Calculated properties

pyridine adsorbed on GaAs(110), with one OH on each top Ga and one H on each top As, molecular adsorbate, areal density 0.74 nm⁻²
functional: HSE06-D3//r2SCAN+rVV10
remark: not checked against measurements; the surface is metastable, as it has a lower form
adsorption energy, negative when adsorption is favourable: -0.77 eV

CH₃F adsorbed on the Al/Cu-terminated (101) surface of θ-CuAl₂
functional: RPBE//rev-vdW-DF2
remark: the same calculation in rev-vdW-DF2 missed its lab check
surface binding energy of the adsorbate, Eb (negative if bound): 0.06 eV
reaction energy to form it from the gases CH₄, HF and H₂: 1.27 eV

AlCl3 adsorbed on Al-terminated γ-TiAl(110) precovered with 3.7 CH3CH(CH3)O per nm², 1.37 nm² cell
functional: RPBE//rev-vdW-DF2
remark: the same calculation in rev-vdW-DF2 missed its lab check on clean surfaces; the layer rearranges into a higher form than its reference, and a lower one may exist; an adsorbed state may be short-lived; the search may have missed a lower arrangement of the layer
surface binding energy of the adsorbate, Eb (negative if bound): 0.31 eV
adsorption energy penalty vs. the clean surface (positive = weaker binding): 1.53 eV

trisilylamine adsorbed on bare Cu(100), coverage 0.99 per nm², intact
functional: vdW-DF2
remark: the same calculation in r2SCAN+rVV10 missed its lab check; at best metastable, as a reacted form is lower in r2SCAN+rVV10
adsorption energy, negative when adsorption is favourable: -0.51 eV

SiH₂I₂ adsorbate on Si-terminated TaSi₂(101̄2) bearing 9.2 Cl atoms nm⁻², lateral cell area: 1.53 nm²
functional: optB88-vdW//rev-vdW-DF2
remark: the same calculation in rev-vdW-DF2 missed its lab check on clean surfaces; the surface itself rearranges; the layer rearranges into a lower form than its reference; it may split as it lands; may include a further rebuilding of the surface; the layer is metastable
surface binding energy of the adsorbate, Eb (negative if bound): -0.48 eV

adsorbed CHF₃ on rutile SnO₂(110) after fluorination to 4.7 terminal plus 4.7 bridging F per nm², molecular adsorbate, areal density 0.78 nm⁻²
functional: RPBE-D3//r2SCAN+rVV10
remark: not checked against measurements; depends on the slab's thickness
adsorption energy, negative when adsorption is favourable: -0.18 eV

Co(iPr-dad)2 adsorbed on Co/Si-terminated CoSi(100) precovered with 1.9 N(CH3)2 per nm², 1.56 nm² cell, iPr-dad: 1,4-diisopropyl-1,4-diazabutadiene
functional: optB88-vdW//rev-vdW-DF2
remark: the same calculation in rev-vdW-DF2 missed its lab check on clean surfaces
surface binding energy of the adsorbate, Eb (negative if bound): -1.59 eV
adsorption energy penalty vs. the clean surface (positive = weaker binding): 0.70 eV

HCHO on F-precovered Rh(111) (11.9 F/nm²), lateral cell area: 1.01 nm²
functional: r2SCAN+rVV10//rev-vdW-DF2
remark: the same calculation in rev-vdW-DF2 missed its lab check on clean surfaces; the slab's lower magnetic state isn't used
surface binding energy of the adsorbate, Eb (negative if bound): -1.43 eV
adsorption energy penalty vs. the clean surface (positive = weaker binding): -0.03 eV